DFT results

* rhombohedral La3MgPd8 (R3m, no. 160): DFT (r2SCAN) plasma frequency 2.64 eV, Fermi-surface rms average of v_F 3.84 ×10⁵ m/s, bulk resistivity × electron mean free path 28.2 ×10⁻¹⁶ Ω m², lowest free-carrier plasma energy 2.26 eV, maximum plasma frequency 2.81 eV, figure of merit ρλ along the optimal transport axis 24.7 ×10⁻¹⁶ Ω m²
* hexagonal Cr3S4 (P6_3/m, no. 176): DFT (r2SCAN) plasma frequency 1.58 eV, Fermi-surface rms average of v_F 1.96 ×10⁵ m/s, bulk resistivity × electron mean free path 42.8 ×10⁻¹⁶ Ω m², lowest free-carrier plasma energy 1.28 eV, maximum plasma frequency 2.05 eV, figure of merit ρλ along the optimal transport axis 28.3 ×10⁻¹⁶ Ω m²
* rhombohedral La6CoPdPt2 (R3, no. 146): DFT (r2SCAN) plasma frequency 2.05 eV, Fermi-surface rms average of v_F 2.57 ×10⁵ m/s, bulk resistivity × electron mean free path 33.8 ×10⁻¹⁶ Ω m², lowest free-carrier plasma energy 1.88 eV, maximum plasma frequency 2.35 eV, figure of merit ρλ along the optimal transport axis 26.5 ×10⁻¹⁶ Ω m²
* NbCrRuZn (F-43m): DFT (r2SCAN) plasma frequency 0.85 eV, Fermi-surface rms average of v_F 2.84 ×10⁵ m/s, bulk resistivity × electron mean free path 220 ×10⁻¹⁶ Ω m², transport spin polarisation 42 %
* Sc2AgAl3 (P-6m2): DFT (r2SCAN) plasma frequency 4.19 eV, Fermi-surface rms average of v_F 4.61 ×10⁵ m/s, bulk resistivity × electron mean free path 13.9 ×10⁻¹⁶ Ω m², lowest free-carrier plasma energy 3.99 eV, maximum plasma frequency 4.56 eV, figure of merit ρλ along the optimal transport axis 12.0 ×10⁻¹⁶ Ω m²
* tetragonal LaNi2Sb2 (P4/nmm, no. 129): DFT (r2SCAN) plasma frequency 3.62 eV, Fermi-surface rms average of v_F 4.95 ×10⁵ m/s, bulk resistivity × electron mean free path 19.9 ×10⁻¹⁶ Ω m², lowest free-carrier plasma energy 2.94 eV, maximum plasma frequency 3.91 eV, figure of merit ρλ along the optimal transport axis 16.7 ×10⁻¹⁶ Ω m²
* orthorhombic Sc2IrCuGa4 (Amm2, no. 38): DFT (r2SCAN) plasma frequency 3.81 eV, Fermi-surface rms average of v_F 5.04 ×10⁵ m/s, bulk resistivity × electron mean free path 18.1 ×10⁻¹⁶ Ω m², lowest free-carrier plasma energy 2.89 eV, maximum plasma frequency 4.89 eV, figure of merit ρλ along the optimal transport axis 11.5 ×10⁻¹⁶ Ω m²
* orthorhombic Sr2MgAg3 (Fmmm, no. 69): DFT (r2SCAN) plasma frequency 4.85 eV, Fermi-surface rms average of v_F 6.94 ×10⁵ m/s, bulk resistivity × electron mean free path 15.5 ×10⁻¹⁶ Ω m², lowest free-carrier plasma energy 4.20 eV, maximum plasma frequency 5.23 eV, figure of merit ρλ along the optimal transport axis 13.7 ×10⁻¹⁶ Ω m²
* Heusler Co2TiAl: DFT (r2SCAN) plasma frequency 3.93 eV, Fermi-surface rms average of v_F 5.48 ×10⁵ m/s, bulk resistivity × electron mean free path 17.6 ×10⁻¹⁶ Ω m²
* BaYB12 (Fm-3m): DFT (r2SCAN) plasma frequency 4.04 eV, Fermi-surface rms average of v_F 9.42 ×10⁵ m/s, bulk resistivity × electron mean free path 28.7 ×10⁻¹⁶ Ω m²
* Zr6GaSb2 (P-62m): DFT (r2SCAN) plasma frequency 2.11 eV, Fermi-surface rms average of v_F 3.67 ×10⁵ m/s, bulk resistivity × electron mean free path 41.7 ×10⁻¹⁶ Ω m², lowest free-carrier plasma energy 1.35 eV, maximum plasma frequency 3.11 eV, figure of merit ρλ along the optimal transport axis 19.7 ×10⁻¹⁶ Ω m²
* orthorhombic CaSn2Te4 (Cmcm, no. 63): r2SCAN+rVV10 plasma frequency 0.72 eV, Fermi-surface rms average of v_F 3.01 ×10⁵ m/s, bulk resistivity × electron mean free path 336 ×10⁻¹⁶ Ω m², lowest free-carrier plasma energy 0.46 eV, maximum plasma frequency 1.05 eV, figure of merit ρλ along the optimal transport axis 161 ×10⁻¹⁶ Ω m²
* tetragonal NaAmO2 (I4_1/amd, no. 141): DFT (r2SCAN) plasma frequency 1.95 eV, Fermi-surface rms average of v_F 2.40 ×10⁵ m/s, bulk resistivity × electron mean free path 31.9 ×10⁻¹⁶ Ω m², lowest free-carrier plasma energy 1.08 eV, maximum plasma frequency 2.26 eV, figure of merit ρλ along the optimal transport axis 24.2 ×10⁻¹⁶ Ω m²
* Ba8In2Bi (C2/m): DFT (r2SCAN) plasma frequency 1.23 eV, Fermi-surface rms average of v_F 2.50 ×10⁵ m/s, bulk resistivity × electron mean free path 87.5 ×10⁻¹⁶ Ω m², lowest free-carrier plasma energy 1.03 eV, maximum plasma frequency 1.49 eV, figure of merit ρλ along the optimal transport axis 65.2 ×10⁻¹⁶ Ω m²
* orthorhombic Zr3Rh4Si4 (Immm, no. 71): DFT (r2SCAN) plasma frequency 3.45 eV, Fermi-surface rms average of v_F 3.74 ×10⁵ m/s, bulk resistivity × electron mean free path 16.8 ×10⁻¹⁶ Ω m², lowest free-carrier plasma energy 2.51 eV, maximum plasma frequency 4.43 eV, figure of merit ρλ along the optimal transport axis 10.6 ×10⁻¹⁶ Ω m²
* L12 ErAl3: DFT (r2SCAN) plasma frequency 6.22 eV, Fermi-surface rms average of v_F 10.2 ×10⁵ m/s, bulk resistivity × electron mean free path 13.8 ×10⁻¹⁶ Ω m²
* orthorhombic Cu8Ag (Immm, no. 71): DFT (r2SCAN) plasma frequency 8.36 eV, Fermi-surface rms average of v_F 10.8 ×10⁵ m/s, bulk resistivity × electron mean free path 7.79 ×10⁻¹⁶ Ω m², lowest free-carrier plasma energy 8.15 eV, maximum plasma frequency 8.66 eV, figure of merit ρλ along the optimal transport axis 7.34 ×10⁻¹⁶ Ω m²
* V14MoIr (P4/mmm): DFT (r2SCAN) plasma frequency 5.95 eV, Fermi-surface rms average of v_F 3.80 ×10⁵ m/s, bulk resistivity × electron mean free path 5.62 ×10⁻¹⁶ Ω m², lowest free-carrier plasma energy 5.92 eV, maximum plasma frequency 6.00 eV, figure of merit ρλ along the optimal transport axis 5.55 ×10⁻¹⁶ Ω m²
* trigonal TiNb4Mo (P-3m1, no. 164): DFT (r2SCAN) plasma frequency 6.07 eV, Fermi-surface rms average of v_F 4.36 ×10⁵ m/s, bulk resistivity × electron mean free path 6.41 ×10⁻¹⁶ Ω m², lowest free-carrier plasma energy 6.06 eV, maximum plasma frequency 6.10 eV, figure of merit ρλ along the optimal transport axis 6.39 ×10⁻¹⁶ Ω m²
* orthorhombic HfFeGe (Pnma, no. 62): DFT (r2SCAN) plasma frequency 1.81 eV, Fermi-surface rms average of v_F 2.71 ×10⁵ m/s, bulk resistivity × electron mean free path 45.2 ×10⁻¹⁶ Ω m², lowest free-carrier plasma energy 1.75 eV, maximum plasma frequency 1.84 eV, figure of merit ρλ along the optimal transport axis 42.8 ×10⁻¹⁶ Ω m²
* orthorhombic Ca2Cu2In (Immm, no. 71): DFT (r2SCAN) plasma frequency 4.18 eV, Fermi-surface rms average of v_F 6.34 ×10⁵ m/s, bulk resistivity × electron mean free path 19.8 ×10⁻¹⁶ Ω m², lowest free-carrier plasma energy 2.87 eV, maximum plasma frequency 5.31 eV, figure of merit ρλ along the optimal transport axis 13.8 ×10⁻¹⁶ Ω m²
* monoclinic Gd2Cr2C3 (C2/m, no. 12): DFT (r2SCAN) plasma frequency 2.02 eV, Fermi-surface rms average of v_F 2.00 ×10⁵ m/s, bulk resistivity × electron mean free path 26.1 ×10⁻¹⁶ Ω m², lowest free-carrier plasma energy 1.40 eV, maximum plasma frequency 2.65 eV, figure of merit ρλ along the optimal transport axis 15.7 ×10⁻¹⁶ Ω m²
* Sr8Cu3In4N5 (Immm): DFT (r2SCAN) plasma frequency 2.34 eV, Fermi-surface rms average of v_F 5.12 ×10⁵ m/s, bulk resistivity × electron mean free path 62.0 ×10⁻¹⁶ Ω m², lowest free-carrier plasma energy 0.49 eV, maximum plasma frequency 3.98 eV, figure of merit ρλ along the optimal transport axis 23.3 ×10⁻¹⁶ Ω m²
* rhombohedral Ca3MnTa3N8 (R-3m, no. 166): DFT (r2SCAN) plasma frequency 2.69 eV, Fermi-surface rms average of v_F 4.51 ×10⁵ m/s, bulk resistivity × electron mean free path 32.4 ×10⁻¹⁶ Ω m², lowest free-carrier plasma energy 1.81 eV, maximum plasma frequency 3.04 eV, figure of merit ρλ along the optimal transport axis 26.0 ×10⁻¹⁶ Ω m²